Sr2TaNbF14 (Pm, monoclinic) was studied in r2SCANh, where its calculated lowest direct bandgap equals 6.546 eV.